Calculated properties

Formula & Symmetry & Theory & Remark & ΔE for release of solid I [eV per I atom] \\
\hline
triclinic I2PdS2Se4 & P-1, triclinic & optB86b-vdW & the crystal is unstable & -0.235 \\
triclinic I2PdSe & P-1, triclinic & optB86b-vdW & the crystal is unstable & -0.159 \\